r2SCAN run on Zr at the coincidence interface of Rh(111) with β-Si3N4(0001), one solute atom per 1.56 nm², matched at 25:3 surface cells, rotated by 30°, Si3N4 strained by 2% and 2% (remark: not checked against measurements; an idealized interface, with no sites tried inside the Si3N4; the host has moments that may be an artifact; the fracture surfaces are metastable; includes a transfer of charge that parted faces wouldn't have) finished: E_seg^FS, solute from a bulk substitutional site in Rh to the Si3N4 fracture surface (negative = binding) = 0.02 eV
r2SCAN run on ruthenium at the coincidence-lattice interface between the (111) face of Rh and the (0001) face of Ti, one solute atom per 1.00 nm², with Ti strained 1.6% and 1.6% to fit a 16:13 surface-cell match at 13.9° rotation (remark: not checked against measurements; an idealized interface, with no sites tried inside the Ti; a lower structure may exist; the conductor would break within itself first) finished: ΔE_seg at the Ti fracture surface, referenced to the substitutional solute in bulk Rh (< 0 favors segregation) = -0.09 eV
r2SCAN run on Zn at the Σ9 (114)[1-10] symmetric tilt grain boundary in fcc Rh, one solute atom per 1.23 nm² (remark: not checked against measurements; the host has moments that may be an artifact; the fracture surfaces are metastable) finished: ΔE_seg,FS from substitutional bulk Rh, minimum-energy site on either fracture surface, negative if bound = -0.82 eV